Simulation summary

Task: estimate the r2SCAN+U result for UKCsCl$_{6}$ in P$\bar{3}$1c, trigonal.
Answer: field gradient Vzz (Cs) 0.45 ×10²¹ V/m², field gradient's asymmetry (Cs) 0.00, quadrupole coupling size (Cs) 0.037 MHz, highest NQR line (Cs) 0.008 MHz, field gradient Vzz (K) 0.81 ×10²¹ V/m² and field gradient's asymmetry (K) 0.00

Q: What does r2SCAN give for In$_{5}$PdSr in P4/mmm, tetragonal?
A: The mean Bader charge (Sr) is 1.23 e, the mean Bader charge (Pd) is -0.89 e and the mean Bader charge (In) is -0.07 e.

Task: estimate the r2SCAN result for Ga$_{2}$TiSc in P4/mmm, tetragonal.
Answer: plasma frequency 4.34 eV, rms Fermi velocity 4.32 ×10⁵ m/s, resistivity times mean free path 12.1 ×10⁻¹⁶ Ω m², lowest plasma frequency 3.82 eV, highest plasma frequency 4.58 eV and resistivity times mean free path along best axis 10.5 ×10⁻¹⁶ Ω m²

Q: What does r2SCAN give for CuZr$_{2}$Sc in P4mm, tetragonal?
A: The interband ε2 (3 eV) is 12 and the interband ε2 (5 eV) is 8.7.

Task: estimate the r2SCAN result for Pt$_{3}$NbMg$_{2}$ in P4/mmm, tetragonal.
Answer: electrons per atom (filled shells, Nb 4d) 4.2, band centre from the Fermi level (filled shells, Nb 4d) -2.71 eV, electrons per atom (filled shells, Pt 5d) 9.2 and band centre from the Fermi level (filled shells, Pt 5d) -3.74 eV

Q: What does r2SCAN give for BaFeN2 in Cmce?
A: The mean Bader basin volume (Ba) is 24.1 Å³, the mean Bader basin volume (Fe) is 9.0 Å³ and the mean Bader basin volume (N) is 15.1 Å³.

Task: estimate the r2SCAN result for NbVCo2Ge2 in Pm, no. 6.
Answer: bulk over shear modulus 1.88, longitudinal sound speed 6.50 km/s, transverse sound speed 3.63 km/s, mean sound speed 4.04 km/s, Debye temperature 494 K and minimum lattice thermal conductivity 1.3 W/(m K)

Q: What does r2SCAN give for NiIr4ZnGa2 in P4/mmm?
A: The field gradient Vzz (Ni) is 0.99 ×10²¹ V/m², the field gradient's asymmetry (Ni) is 0.00, the quadrupole coupling size (Ni) is 3.86 MHz, the highest NQR line (Ni) is 1.93 MHz, the field gradient Vzz (Zn) is -0.06 ×10²¹ V/m² and the field gradient's asymmetry (Zn) is 0.00.

Q: What does r2SCAN+U give for CaWBO5 in C2/c?
A: The hole mass (at 10° from c) is 1.5 m_e, the hole mass (at 10° from the normal to the bc plane) is 4.1 m_e and the hole mass (along b) is 36 m_e.

Task: estimate the r2SCAN result for SnIn$_{3}$ in P4/mmm, tetragonal.
Answer: electrons per atom (filled shells, In 5s) 1.4, band centre from the Fermi level (filled shells, In 5s) -4.43 eV, electrons per atom (filled shells, In 5p) 1.7, band centre from the Fermi level (filled shells, In 5p) -3.83 eV, electrons per atom (filled shells, Sn 5s) 1.6 and band centre from the Fermi level (filled shells, Sn 5s) -6.49 eV

Q: What does HSE06 give for RbCaBi in P4/nmm?
A: The calculated band gap is 1.49 eV.

Q: What does r2SCAN+rVV10 give for FrAuS2 in Cmcm?
A: The mean electron effective mass is 0.76 electron masses.

Task: estimate the r2SCAN result for Na2MnHfS4 in P2/m.
Answer: volume 19.9 Å³ per atom

Q: What does r2SCAN give for Bi$_{2}$MgSc$_{6}$ in P$\bar{6}$2m, hexagonal?
A: The states at Fermi level with spin-orbit coupling is 0.83 per eV per atom.

Q: What does r2SCAN give for MnRh2Ir in P4/mmm?
A: The volume is 13.7 Å³ per atom.

Q: What does r2SCAN give for RhNi$_{3}$B$_{2}$ in C2/m, monoclinic?
A: The reflectance (450 nm) is 48 %, the reflectance (550 nm) is 49 %, the reflectance (633 nm) is 52 % and the reflectance (650 nm) is 53 %.

Q: What does r2SCAN+U give for NiLiOF$_{2}$ in P2$_{1}$/c, monoclinic?
A: The quadrupole coupling size (O) is 18.4 MHz and the highest NQR line (O) is 5.45 MHz.

Q: What does r2SCAN give for FeCrZr in Amm2, orthorhombic?
A: The bulk modulus is 103 GPa.

Q: What does r2SCAN+rVV10 give for Sn$_{4}$InTe$_{5}$ in R$\bar{3}$m, rhombohedral?
A: The states at the Fermi level per eV per atom of its element (In 5s) is 0.58, the states at the Fermi level per eV per atom of its element (In 5p) is 0.057, the states at the Fermi level per eV per atom of its element (Sn 5s) is 0.073, the states at the Fermi level per eV per atom of its element (Sn 5p) is 0.20, the states at the Fermi level per eV per atom of its element (Te 5s) is 0.020 and the states at the Fermi level per eV per atom of its element (Te 5p) is 0.23.

Task: estimate the r2SCAN+U result for Cu$_{2}$Ba$_{2}$Te$_{4}$O$_{11}$Br$_{2}$ in P$\bar{1}$, triclinic.
Answer: mean Bader basin volume (Ba) 23.5 Å³, mean Bader basin volume (Cu) 11.5 Å³, mean Bader basin volume (Te) 18.9 Å³, mean Bader basin volume (Br) 36.3 Å³ and mean Bader basin volume (O) 14.3 Å³

Task: estimate the r2SCAN+rVV10 result for PtBiTe in Pmn2$_{1}$, orthorhombic.
Answer: mean Bader charge (Bi) 0.64 e, mean Bader charge (Pt) -0.66 e and mean Bader charge (Te) 0.02 e

Q: What does r2SCAN give for NaAmS2 in R-3m?
A: The field gradient Vzz (Na) is -0.07 ×10²¹ V/m², the field gradient's asymmetry (Na) is 0.00, the quadrupole coupling size (Na) is 0.179 MHz, the highest NQR line (Na) is 0.090 MHz, the field gradient Vzz (S) is 0.92 ×10²¹ V/m² and the field gradient's asymmetry (S) is 0.00.

Task: estimate the r2SCAN+rVV10 shifted to the HSE06 gap result for Tc$_{2}$MgO$_{8}$ in P$\bar{3}$m1, trigonal.
Answer: refractive index at long wavelengths 2.01, electronic permittivity 4.02, refractive index at 589 nm 2.08, birefringence at long wavelengths 0.034, birefringence at 589 nm 0.038 and Abbe number 20

Task: estimate the r2SCAN result for In$_{4}$Pd$_{5}$Ba$_{2}$ in Fmmm, orthorhombic.
Answer: bulk modulus 70 GPa